post-reaction complex for the gas-phase ligand metathesis WHBr$_4$ + AlH$_3$ → WH$_2$Br$_3$ + AlH$_2$Br, S = 1/2 by ωB97X-V → net Hirshfeld charge on the first reactant moiety -0.11 e, net spin population on the first reactant fragment 0.98